r2SCAN + harmonic transition-state theory predicts that interstitial F (F_i) diffusion in hexagonal hafnium [P63/mmc, #194] (highest-D direction, nearly independent of orientation) (remark: not checked against measurements) has a log10 of the diffusivity in m²/s (100 °C) of -26.3, a log10 of the diffusivity in m²/s (400 °C) of -17.5, a log10 of the diffusivity in m²/s (800 °C) of -13.4, an activation energy of diffusion (Arrhenius slope at 400 °C) of 1.47 eV and a log10 of the diffusion prefactor D0 in m²/s (400 °C) of -6.5.

RPBE//rev-vdW-DF2 gives the reaction MoO2Cl2* + Al* → MoO2Cl* + AlCl* on Mo(321) precovered with 5.4 Al per nm² (supercell area of 1.11 nm²) an energy of the transition state less that on the clean surface, both relative to the gas of 1.60 eV.